Simulation summary

Task: estimate the a mean-field microkinetic model on RPBE//rev-vdW-DF2 (worse than guessing on published processes) result for thermal ALD of Mo on Mo(110) using MoOCl3 and CH3OH (doses: 10 Pa for 2 s then 100 Pa for 10 s, with 5 s purges) (remark: this model missed its lab check; saturation is unsure, as dense layers rebuild the surface; etching; that may be false, as this functional puts deposition too far uphill; etching may be this functional's error).
Answer: net Mo growth per cycle (400 °C) -2.0 atoms/nm²